tetragonal Ti2Cu in I4/mmm, relaxed using the r2SCAN functional by LAK + Boltzmann transport with a constant mean free path (remark: the same calculation in r2SCAN missed its lab check) -> 295 K ordinary Hall coeff. (low field, B along a, − for electrons, + for holes) 6.15 ×10⁻¹⁰ m³/C, weak-field ordinary Hall constant at 295 K for a c-axis field (positive if hole-like) 1.63 ×10⁻¹⁰ m³/C, orientationally averaged weak-field ordinary Hall coefficient at 295 K 4.64 ×10⁻¹⁰ m³/C
reactant complex of the gas-phase reaction Ru(chd)(CO)2 + B(OH)(OSiH3)2 → RuH(OB(OSiH3)2)(chd)(CO)2, singlet; second reactant: a molecular model of boron's hydroxyl; surface modeled: silica; chd: 1,3-cyclohexadiene by ωB97X-D3(BJ) -> length of the H–O bond that is cleaved in the reaction 0.97 angstrom, Mayer bond order (MBO) of the H–O bond cleaved during the reaction 0.86, r(Ru–H) for the bond made in the reaction 2.71 angstrom, Ru-H MBO (bond formed on reaction) 0.02, r(Ru–O) for the bond made in the reaction 3.38 angstrom, Ru-O MBO (bond formed on reaction) 0.00
hcp Ru in P63/mmc, Pd on Ru's site by DFT (PBEsol) (remark: this method missed its lab check) -> P_min, lowest principal value of the elastic dipole tensor Pij (P > 0 for expansion) 1.9 eV, second-largest principal component of the elastic dipole tensor (positive if the defect expands the lattice) 1.9 eV, maximum eigenvalue of the elastic dipole tensor Pij (positive = expansive) 2.9 eV
Σ13 (320)[001] symmetric tilt grain boundary in rutile TiO2 by r2SCAN meta-GGA (remark: from thin grains and few k-points, so it can be tenths of an eV off; the two grains' band edges are offset, which narrows the gap; may depend on the cell's size) -> E_HOMO − E_VBM,bulk -0.20 eV, lowest empty level relative to the bulk CBM -0.23 eV
bare, unpassivated (001) surface of the C54 polymorph of TiSi2, surface Ti atom (bonded to 8 Si, and to F of the adsorbate; 0.1 Å above the adsorbate-free surface's top heavy atom) beside intact adsorbed WF6, adsorbate coverage of 0.64 per nm² by PBEsol ΔSCF on r2SCAN+rVV10 geometries (remark: its lab check passed, but had no case like this; the thin slab distorts; the surface is metastable, as it has a lower form; its calibration, in a metal, may not carry over; at best metastable, as a reacted form is lower) -> Ti 2p3/2 XPS peak position on a Fermi-referenced binding-energy scale calibrated with one measured line 454.22 eV
4H-SiC in P63mc, V migration by the interstitial mechanism, path: the lowest for long-range travel within one plane, charge +2 by HSE06 hybrid DFT (remark: the supercell may bias an open shell's anisotropy; not checked against measurements) -> minimum eigenvalue of ΔPij = Pij(saddle) − ⟨Pij(ground state)⟩, averaged over orientations, P being the elastic dipole tensor (positive for expansion) -7.1 eV, second-largest eigenvalue of the migration dipole tensor P_sad − ⟨Pgs⟩, ground state averaged over its orientations, positive sign for dilation 2.4 eV, largest principal value of the saddle-point elastic dipole tensor relative to the orientationally averaged ground-state dipole tensor (positive for lattice expansion) 25.2 eV
the gas-phase dissociative ionization e⁻ + TaF4(NHMe) → TaF3(NHMe)⁺ + F + 2 e⁻ by B2GP-PLYP-D3(BJ)//ωB97X-D3(BJ) (remark: not checked against measurements) -> thermochemical reaction threshold ΔE(0 K) 12.73 eV
GaEt3 adsorbed on Si0.5Ge0.5(100), with OH on each dimer's Si and H on its Ge, on alternate sides of the row, coverage 0.82 × 10¹⁴ cm⁻², molecular state by r2SCAN+rVV10 (remark: not checked against measurements; one random arrangement of the alloy) -> energy of adsorption, negative when adsorption is favorable -1.10 eV
one Bi atom on suspended single-layer 1H-MoTe2 with two vertically aligned Te vacancies, one per face by r2SCAN+rVV10 (remark: this method missed its lab check) -> binding energy at the global-minimum site with respect to the free atom, positive if bound 2.71 eV, transition-state energy for penetration relative to the free atom -2.03 eV, most favourable site energy per Bi atom relative to bulk Bi -0.16 eV, energy relative to bulk Bi at the transition state for passing through 0.52 eV, energy of the most strongly bound site measured from the adatom state on the pristine sheet -2.34 eV, ΔETS for passing through the sheet (ref. adatom on pristine sheet) -1.66 eV
C5H5 adsorbate layer on CoSi2(110) terminated by both Co and Si, cell cross-section 1.21 nm^2 by optB88-vdW//rev-vdW-DF2 (remark: not checked against measurements) -> E_f per adsorbate at 0.8 nm⁻² (average, referenced to CH4(g) and H2(g)) 4.90 eV, E_f per adsorbate at 1.6 nm⁻² (average, referenced to CH4(g) and H2(g)) 5.16 eV, E_f per adsorbate at 2.5 nm⁻² (average, referenced to CH4(g) and H2(g)) 5.21 eV, E_f per adsorbate at 3.3 nm⁻² (average, referenced to CH4(g) and H2(g)) 5.30 eV, E_f per adsorbate at 4.1 nm⁻² (average, referenced to CH4(g) and H2(g)) 5.64 eV
amorphous SiO2 with 4.1 OH per nm², reaction OH* + triazole → C2H2N3* + H2O (triazole = 1,2,4-triazole), 1.45 nm² cell by ωB97M-V//r2SCAN+rVV10 (remark: r2SCAN+rVV10 missed its lab check on barriers; one patch of a glass that a learned potential made; the slab has a lower form) -> ETS − EIS, with the adsorbed state as initial state (IS) 1.42 eV, energy of the transition state with respect to the separated reactants 0.16 eV
Si22C22O33H66 supercell representing low-k OSG (SiCOH) with one terminal methyl per Si, reaction Si-CH3 + H2 → Si-H + CH4 of one molecule with one Si-CH3 bond, one bond selected for low ETS, r = 1.86 Å, θ(Si–C–X) = 110°/111°/112°, nearest neighbors of attacked Si: 2 O and 2 C, of leaving C: 3 H and 1 Si by r2SCAN+rVV10 (remark: not checked against measurements; the glass is a bond-switching model) -> reactant complex energy with respect to the isolated molecule and the empty glass -0.07 eV
zincblende GaP, titanium interstitial defect (Ti_i) by DD-RSH-CAM (remark: a lower state may be missing; this method missed its lab check on levels) -> emission FWHM at 300 K for electron capture in charge state +2 0.21 eV
amorphous Si3N4 with 4.3 NH2 and 4.3 NH per nm², reaction N-H* + IiPr → N* and (IiPr·H)* (IiPr = 1,3-diisopropylimidazol-2-ylidene), 2.33 nm² cell by r2SCAN+rVV10 (remark: not checked against measurements; its edge-sharing tetrahedra may be unusually reactive; one patch of a glass that a learned potential made; the slab has a lower form) -> ΔEr for forming the adsorbed products from the non-interacting reactants -0.82 eV
InGaZnO4 in the amorphous phase, O atom (neighbours Ga at 1.86 Å (which has 4 O), Ga at 1.88 Å (4 O), In at 2.20 Å (5 O); 2.41 Å from the defect) at an O vacancy (charge +2; the missing O was bonded to 2 Ga and 1 Zn; nearest metals Ga at 1.6 Å, Zn at 1.9 Å, Zn at 2.5 Å, Ga at 2.8 Å and Zn at 3.1 Å), 1 eV line broadening, absolute energy scale set by the measured peak of ZnO by LAK with a full core hole on r2SCAN geometries (remark: not checked against measurements; a learned potential made the glass; includes a lasting rearrangement of the glass) -> O K-edge XANES peak height (absolute cross section, peak 1 of 4) 0.97 Mb, σ_peak (O K-edge, 2nd of 4 peaks) 0.98 Mb, peak absorption cross section σ_peak at the oxygen K edge (3rd peak out of 4) 0.43 Mb, O K-edge absorption cross section at the 4th of 4 peaks 0.40 Mb
amorphous Al2O3 with a surface fluorine density of 7.2 nm⁻², B atom (bonded to 3 F, and to O of the surface) of intact adsorbed BF3, adsorbate coverage of 0.90 per nm² by HSE06 ΔSCF on r2SCAN+rVV10 geometries (remark: not checked against measurements; one small patch, and a learned potential made the glass; the surface is metastable, as it has a lower form; a bond of the surface opens) -> B 1s binding energy shift relative to B bonded to 3 F in gas-phase BF3 -1.71 eV
clean Mo(110), ordered monolayer of the carboxylic acid C12H24O2 (R-COOH → RCOO* + ½ H2, R = undecyl) by r2SCAN+rVV10 on rev-vdW-DF2 geometries (remark: not checked against measurements; a small difference, which magnifies errors; at one density or more, a carboxylate has bent over, and binds through its carbon too) -> ΔE per added molecule (3.58 → 4.09 molecules/nm², ΔE < 0 favorable) -2.6 eV, ΔE per added molecule (4.09 → 4.77 molecules/nm², ΔE < 0 favorable) -3.4 eV
anatase TiO2 supercell of 8 formula units with 4 Al and 4 Sb substituting for Ti, lowest in energy of the arrangements tried, relaxed to σij = 0, P2/c space group by r2SCAN+rVV10 (remark: not checked against measurements) -> effective number of nearest neighbors around Sb 5.9, maximum deviation of antimony from its ideal crystallographic position 0.08 angstrom, maximum deviation of oxygen from its ideal crystallographic position 0.07 angstrom
HfZrO4 in Pc, Cu on Hf's site, polar orthorhombic phase, Hf and Zr in alternate (001) planes, charge -2, spin 1/2, about C1 symmetry, nucleus: Cu with 5 O at 1.99 to 2.21 Å, part of the defect and with the most spin by PBEsol on HSE06 geometries (remark: transition-metal guests' couplings missed their lab check; much of the isotropic part may be the PAW potential's error; the orbital term is left out, and may be large) -> isotropic hyperfine coupling constant a_iso for ⁶³Cu -212 MHz
a single Mo adatom on monolayer MoS2 under 3% of biaxial tension by r2SCAN+rVV10 (remark: this method missed its lab check on metal adatoms) -> adsorption energy relative to the free atom (negative = bound) -2.693 eV
AlH3(N(CH3)3) adsorbed on Al/Ni-terminated NiAl(110) precovered with 3.2 CH2CHCH2 per nm², cell cross-section 0.94 nm^2 by optB88-vdW//rev-vdW-DF2 (remark: the same calculation in rev-vdW-DF2 missed its lab check on clean surfaces) -> Ead (negative = bound) -1.44 eV, shift in adsorption energy vs. the clean surface (positive if weaker) 0.39 eV
TiAl3-type HfGa3, relaxed using the r2SCAN functional by PBEsol + Boltzmann transport with a constant mean free path (remark: not checked against measurements) -> transverse orbital magnetoresistance ratio averaged over three axes for field times mean free path of 100 T nm 0.67 %, transverse orbital magnetoresistance ratio averaged over three axes for field times mean free path of 1000 T nm 26 %, longitudinal orbital magnetoresistance Δρ/ρ at Bℓ = 100 T nm, averaged over three axes 0.32 %, longitudinal orbital magnetoresistance Δρ/ρ at Bℓ = 1000 T nm, averaged over three axes 10 %
aqueous oxidation of the Ge-Ge bond of Ge(GeH3)(SiH3)(OH)-GeH3 (a cluster model of SiGe) by HO2⁻, one-step oxidation, [etchant] = 1 M, 3 extra explicit H2O by PBE0-D3(BJ)/SMD//B3LYP-D4 (remark: this method missed its lab check; the change with temperature is unreliable; ωB97M-V's barriers for Ge and SiGe are far above those from measured etch rates) -> base-10 logarithm of the per-bond Eyring rate in s⁻¹ at 80 °C and an etchant concentration of 1 mol L⁻¹ 0.9
amorphous In-Ga-Zn oxide (In:Ga:Zn = 2:3:1), H atom (neighbours Ga at 1.53 Å (which has 3 O), Ga at 2.10 Å (5 O); nearest O at 2.30 and 2.45 Å) at an O vacancy holding one H (charge -1; as H on metal; the missing O was bonded to 1 In, 2 Ga and 1 Zn; nearest metals Zn at 1.5 Å, Ga at 1.8 Å, Ga at 2.1 Å, Zn at 2.6 Å and In at 3.6 Å) by HSE06 on r2SCAN geometries (remark: such values missed their lab check, which had only other elements; a learned potential made the glass; metals trap two of the electrons, and in HSE06 such forms are almost never as stable as charge +1) -> electric quadrupole coupling constant C_Q of the ²H nucleus 0.090 MHz, electric-field-gradient (EFG) asymmetry η 0.24